DFT results

Sr2LaTaO6 [P21/c]; DFT-HSE06; calculated VBM–CBM gap: 5.3 eV
RbNa5B6O12 [C2]; DFT-r2SCAN; ion-clamped dielectric constant: 2.36; lowest optic-mode frequency ω_opt,min: 17 cm-1; highest Γ-point phonon frequency including LO–TO splitting: 1574 cm-1
CrO3 [Ama2]; DFT-r2SCAN; low-frequency dielectric constant: 6
Li3NbS4 [P-43m]; r2SCAN+rVV10; density: 1.87 g/cc; energy relative to competing phases: 97 meV per atom; cohesive energy: 4.25 eV per atom; vs experiment: Li3NbS4 (rock salt): density 2.92 g/cm³ (powder, mechanochemically prepared, may contain amorphous phase, gas pycnometry)